Calculated properties

Ca2 Co1 Pt3 [R$\bar{3}$m]
functional: r²SCAN
remark: not the ground state
atomic volume: 18 Å³/atom